DFT results

According to GFN1-xTB (tight binding), cubic beryllium telluride (BeTe) (F4̄3m) has a volume of 21.4 Å³/atom.